DFT results

formula	symmetry	system	method	lowest zone-center optical phonon frequency (negative if imaginary) [cm-1]
hexagonal Li₃P	No. 194	under biaxial strain of +1% in the (0001) plane	PBEsol	124.8
Na₂CaNI	No. 123	-	PBE	61.44
Mg4ZnO5	R-3m	-	SevenNet-l3i5+D3(BJ) (machine-learned potential)	108.2
ordered Ta₀.₅Nb₀.₅C	No. 123	-	PBE	178.3